formula & symmetry & case & functional & remark & log₁₀(N_vac/N_host) for a trapped O fraction of 0.5 at T = 100 °C & log₁₀(N_vac/N_host) for a trapped O fraction of 0.5 at T = 400 °C & log₁₀(N_vac/N_host) for a trapped O fraction of 0.5 at T = 800 °C \\
\hline
B2 Ti1 & P6/mmm & O bound to the Ti vacancy & RPBE on rescaled r²SCAN geometries & not checked against measurements & -28.9 & -16.6 & -10.9 \\